According to MVS, rhombohedral ordered Mg<sub>0.4</sub>Zn<sub>0.6</sub>Se<sub>0.8</sub>Te<sub>0.2</sub> (space group R3m) has an effective mass of electrons of 0.20 mₑ.
At the r2SCAN level, trigonal ordered Ba<sub>0.5</sub>Sr<sub>0.5</sub>CaOSe (space group P3m1) shows an effective mass of electrons of 0.36 mₑ.
According to r2SCAN, monoclinic ordered Sn<sub>0.1</sub>Si<sub>0.3</sub>Ge<sub>0.6</sub> (space group Cm) has an effective mass of electrons of 0.13 mₑ.
At the r2SCAN level, tetragonal Ag<sub>2</sub>MgSiS<sub>4</sub> (space group I-42m) shows an effective mass of electrons of 0.25 mₑ.
At the r2SCAN level, MgZn5S6 (space group Pmm2) shows an effective mass of electrons of 0.21 mₑ.
According to PBEsol, rhombohedral Zn<sub>4</sub>Mg<sub>3</sub>O<sub>7</sub> (space group R3m) has an effective mass of electrons of 0.23 mₑ.
According to r2SCAN, monoclinic ordered In<sub>0.25</sub>Ga<sub>0.5</sub>Al<sub>0.25</sub>As<sub>0.25</sub>Sb<sub>0.75</sub> (space group Cm) has an effective mass of electrons of 0.04 mₑ.
At the PBEsol level, monoclinic scandium sesquiselenide (space group C2/m) (remark: doubtful) shows an effective mass of electrons of 0.35 mₑ.
At the PBEsol level, rhombohedral SnKSb (space group R3m) (remark: doubtful) shows an effective mass of electrons of 0.26 mₑ.
At the rVV10 level, BiP3S6 (space group P21/m) shows an effective mass of electrons of 0.40 mₑ.
At the TASK level, tetragonal B<sub>7</sub>N<sub>5</sub>P<sub>2</sub> (space group I-4m2) shows an effective mass of electrons of 0.89 mₑ.
According to r2SCAN, Ba1 K2 Mg1 P2 (space group P-4m2, No. 115) has an effective mass of electrons of 0.21 mₑ.
At the HISS level, LiCdAlTe3 (space group Cm) shows an effective mass of electrons of 0.22 mₑ.
At the HSE06 level, orthorhombic ZrMnCu<sub>2</sub>Se<sub>4</sub> (space group Fmm2) shows an effective mass of electrons of 0.59 mₑ.
At the LDA level, orthorhombic cadmium metaborate (space group Cccm) shows an effective mass of electrons of 0.51 mₑ.
According to HLE17, orthorhombic ordered AlP<sub>0.25</sub>As<sub>0.75</sub> (space group Pmm2) has an effective mass of electrons of 0.37 mₑ.
According to LDA+SOC, trigonal YCsSe<sub>2</sub> (space group P-3m1) (remark: doubtful) has an effective mass of electrons of 0.48 mₑ.
According to BEEF-vdW, rhombohedral Sc<sub>2</sub>MgTe<sub>4</sub> (space group R-3m) (remark: doubtful) has an effective mass of electrons of 0.68 mₑ.
According to MS-PBEl, Ca2ZrPbO6 (space group R3) has an effective mass of electrons of 0.69 mₑ.
At the PBEsol level, Cs5CuO2Te (space group P4/mmm) shows an effective mass of electrons of 0.48 mₑ.
According to PBEsol, trigonal ZnCdMg<sub>4</sub>O<sub>6</sub> (space group P-3m1) has an effective mass of electrons of 0.36 mₑ.
According to r2SCAN, monoclinic ZrCaGe<sub>2</sub>O<sub>7</sub> (space group C2) has an effective mass of electrons of 0.50 mₑ.
According to PBEsol, Rb4AuI2Cl (space group P2/m) (remark: doubtful) has an effective mass of electrons of 0.74 mₑ.
At the vdW-DF2 level, CaHgO2 (space group P63/mmc) shows an effective mass of electrons of 0.54 mₑ.